{"compound": "rhombohedral NaGa(CO3)2", "space_group": "R-3", "method": "r2SCAN + SOC", "r2SCAN gap with the coupling [eV]": 4.64}
{"compound": "tetragonal Pd3Cu12Au", "space_group": "P4/mmm", "method": "r2SCAN meta-GGA", "volume [Å³ per atom]": 12.5}
{"compound": "Y6C2OS3", "space_group": "C2/m", "method": "HSE06 hybrid DFT", "calculated band gap [eV]": 0.00}
{"compound": "orthorhombic LaY5In6", "space_group": "Immm", "method": "r2SCAN meta-GGA", "nearest neighbours (Y–In) [Å]": 3.21, "nearest neighbours (La–In) [Å]": 3.36}
{"compound": "PaHCl", "space_group": "R-3m", "method": "HSE06 hybrid DFT", "sizes of the largest moments within atomic spheres (Pa) [μB]": 0.54}
{"compound": "tetragonal Co3PtAl4", "space_group": "P4/mmm", "method": "r2SCAN meta-GGA", "net magnetic moment [μB per atom]": 0.00}
{"compound": "hexagonal La5Ru19P12", "space_group": "P-62m", "method": "r2SCAN meta-GGA", "mean Bader charge (La) [e]": 1.52, "mean Bader charge (Ru) [e]": -0.14, "mean Bader charge (P) [e]": -0.42}
{"compound": "Sc4Co3Sb4", "space_group": "Pm", "method": "r2SCAN meta-GGA", "states at the Fermi level per eV per atom of its element (Sc 3d)": 0.34, "states at the Fermi level per eV per atom of its element (Co 3d)": 0.50, "states at the Fermi level per eV per atom of its element (Sb 5s)": 0.003, "states at the Fermi level per eV per atom of its element (Sb 5p)": 0.093}
{"compound": "orthorhombic K2ZnSn", "space_group": "Cmcm", "method": "r2SCAN meta-GGA", "distance to the next valence band [eV]": 0.59}
{"compound": "Rb2GeBr2Cl4", "space_group": "I4/mmm", "method": "r2SCAN+rVV10", "nearest neighbours (Ge–Cl) [Å]": 2.32, "nearest neighbours (Ge–Br) [Å]": 2.47, "nearest neighbours (Rb–Cl) [Å]": 3.54}
{"compound": "LiCaRuF6", "space_group": "P-31c", "method": "r2SCAN meta-GGA", "effective density of valence states at 300 K [per cm³]": 1.8e+21, "distance to the next valence band of its spin [eV]": 0.00, "distance to the valence top of the other spin [eV]": 0.41}
{"compound": "monoclinic BaSc(AsO4)2", "space_group": "C2/m", "method": "r2SCAN meta-GGA", "volume [Å³ per atom]": 16.0}